Simulation summary

formula  symmetry  case  functional  calculated band gap [eV]  lab value
niobium (Nb)  P6_3/mmc  (10-10) slab, thickness t = 4.7 Å  vdW-DF3-opt1  0.00  bulk Nb (Im-3m): band gap = 0 eV (a metal, no gap)